First-principles data

[TM] BaIr2O6 (space group No. 162), neutral O self-interstitial, 27-site supercell: density of states within about 0.4 eV of the Fermi level = 0.585 states/eV per atom
[r2SCAN+rVV10] Pt2Ni2Cu2Al9 (space group No. 164), neutral vacant Al site (next to 6 Al, 4 Cu and 1 Pt), 45-site supercell: density of states within about 0.4 eV of the Fermi level = 0.225 states/eV per atom
[r2SCAN+rVV10] A15 Ta3Au (space group No. 223), Fe substitutional on Au, 1 of 8 replaced: density of states within about 0.4 eV of the Fermi level = 1.013 states/eV per atom
[BEEF-vdW] Sc3ZrPd12 (space group No. 123), Ti substitutional on Sc (site 2 of 2), 1 of 6 replaced: density of states within about 0.4 eV of the Fermi level = 0.481 states/eV per atom
[r2SCAN] Pt3NiCuAl7 (space group No. 38), neutral vacant Al site (site 4 of 5), 24-site supercell: density of states within about 0.4 eV of the Fermi level = 0.403 states/eV per atom
[OFR2] ZrNbTe4 (space group No. 12), neutral vacant Nb site, 36-site supercell: density of states within about 0.4 eV of the Fermi level = 0.523 states/eV per atom
[r2SCAN] BaCaCu2Si2 (space group P-3m1), Bi substituting for Si, 1 in 8 (remark: doubtful): density of states within about 0.4 eV of the Fermi level = 0.510 states/eV per atom
[HSE06] Pd2B (space group No. 58), Bi substitutional on Pd, 1 of 16 replaced: density of states within about 0.4 eV of the Fermi level = 0.205 states/eV per atom
[LDA] Sc2Co3Cu2Au2 (space group No. 42): density of states within about 0.4 eV of the Fermi level = 0.832 states/eV per atom, spin polarisation near the Fermi level = -34.39 %, largest spin moment on one atom = 1.177 μB
[r2SCAN] FeIn2Se4 (space group No. 121): density of states within about 0.4 eV of the Fermi level = 0.124 states/eV per atom, spin polarisation near the Fermi level = -98.63 %, largest spin moment on one atom = 3.436 μB
[BEEF-vdW] YbNi2Si2 (space group No. 139), Pt substitutional on Ni, 1 of 10 replaced: density of states within about 0.4 eV of the Fermi level = 0.594 states/eV per atom
[PBEsol] VB (space group No. 62), neutral vacant B site, 32-site supercell: density of states within about 0.4 eV of the Fermi level = 0.403 states/eV per atom
[HISS] ordered Mg3In0.75Ga0.25 (space group No. 123), neutral antisite In on the Mg sublattice (site 3 of 5), 32-site supercell: density of states within about 0.4 eV of the Fermi level = 0.325 states/eV per atom
[r2SCAN] NiAs-type AuSn, Re substitutional on Sn, 1 of 16 replaced: density of states within about 0.4 eV of the Fermi level = 0.374 states/eV per atom, spin polarisation near the Fermi level = -3.48 %, largest spin moment on one atom = 2.652 μB
[HSE06] Ru7Ge2Si5 (space group No. 123): density of states within about 0.4 eV of the Fermi level = 0.099 states/eV per atom
[rev-vdW-DF2] Zr3Ta5C8 (space group No. 12), neutral vacant Ta site (site 1 of 3), 48-site supercell: density of states within about 0.4 eV of the Fermi level = 0.266 states/eV per atom